## reaction Al(iPr-amd)(CH3)2* → Al(iPr-amd)(CH3)* + CH3* on Al/Ni-terminated NiAl(110), iPr-amd: N,N'-diisopropylacetamidinate
rev-vdW-DF2 results
remark: this method puts whole depositions too far uphill
reaction energy with each species adsorbed separately: -0.41 eV

## clean (100)-oriented TiN surface, reaction HCOOH → CHO2* + H* (by C-H scission, on the surface's metal atoms), A = 1.16 nm² per cell
optB88-vdW//r2SCAN+rVV10 results
remark: not checked against measurements
E(adsorbed products) − E(separated reactants), with the surface annealed: -0.50 eV